Simulation summary

Si(100)-(2×1), with one H on each dimer atom, adsorbed product of the step Si-H* + InMe3 → Si-InMe2* + CH4, coverage 0.85 per nm² by r²SCAN on r²SCAN+rVV10 geometries (remark: the product may have lower forms) -> change in vacuum level on adsorption (after minus before) -0.26 eV
OH-terminated α-cristobalite SiO₂(101) bearing 4.9 single Si–OH groups per square nanometer, reacted Al(NMe2)3 (turned into C6H19AlN3 (with H from the slab, on O)), surface coverage 0.61 nm⁻² by r²SCAN on r²SCAN+rVV10 geometries (remark: other products may be lower) -> change in vacuum level on adsorption (after minus before) -0.83 eV
clean α-Al₂O₃(0001) slab, reacted Ta(NMe2)5 (split into C8H24N4Ta (on Al and O) and C2H6N (on Al)), surface coverage 0.73 nm⁻² by r²SCAN on r²SCAN+rVV10 geometries (remark: other products may be lower) -> change in vacuum level on adsorption (after minus before) -0.99 eV
hydroxylated (1̄11) face of monoclinic-phase HfO₂ bearing 2.3 terminal and 2.3 bridging OH groups per square nanometer, adsorbed product of the step O-H* + O-Hf(NEt2)3* → (O)2Hf(NEt2)2* + HNEt2 (earlier: Hf(NEt2)4 binds at O-H and loses NEt2 as HNEt2), surface coverage 0.76 nm⁻² by r²SCAN on r²SCAN+rVV10 geometries (remark: the product may have lower forms) -> change in vacuum level on adsorption (after minus before) -0.41 eV